Computed values

Formula	Symmetry	System	Method	Remark	Result
Li2O3SeTa2	P3m1, No. 156	-	MACE-MPA-0 (machine-learned potential)	-	V/N 11.8 A^3/atom
AgCu4NiSn2	Pm	-	SevenNet-0 (machine-learned potential)	-	lowest zone-center optical phonon frequency (negative if imaginary) 43.86 cm-1
RuCo4	I4/m	-	PBEsol	-	maximum atom-resolved spin moment 0.910 μ_B
Bi2AlS4I	C2/m	-1% biaxial strain in the (001) plane	HSE06	-	computed Eg (direct) 2.075 eV; median photon energy of the optical transitions 4.758 eV
PdGeS2Te	C2/m	-	r2SCAN+rVV10	-	V/N 24.2 A^3/atom
ScGaAl2O6	P-3m1	-1.5% uniaxial strain along [0001]	PET-OMat-S (machine-learned potential)	-	ΔE vs. the undeformed cell 1.834 meV per atom; σ (uniaxial, tension positive) -3.868 GPa
Ga3N2Sn2Ti	P3m1, No. 156	-	PET-OMat-S (machine-learned potential)	-	formation enthalpy -0.23 eV per atom
ClF3Si	Cmc21, No. 36	at 4 gigapascals	HSE06+D3	without LO-TO splitting	highest phonon wavenumber at q = 0 (without LO–TO splitting) 995 cm-1
Ba2CoZnO2S2	P3m1	+3.6% biaxial strain in the (0001) plane	r²SCAN	-	perpendicular strain ε⊥ along the (0001) normal -3.192 %
Mo2RuTi2	I4/mmm, No. 139	-	r²SCAN	-	DOS within ~0.2 eV of EF 0.476 states/eV per atom
ordered Bi4Te0.5Se1.5P	Pm, No. 6	-	mBEEF	-	DOS within ~0.4 eV of EF 0.352 states/eV per atom
CrCsS2	Immm, No. 71	-	PBEsol+DMFT	-	computed bandgap 0.00 eV
Cd2Mg3S4Se2Zn	P1, No. 1	-	PBEsol	-	V/N 23.7 A^3/atom
CdIn7	Fm-3m, No. 225	-	HSE06	-	computed bandgap 0.00 eV
CZr6	P-31m, No. 162	-	HSE06	-	lowest zone-center optical phonon frequency (negative if imaginary) 122.3 cm-1
Ca4O6Pd	R-3c, No. 167	-	mBJ	-	me* 1.82 mₑ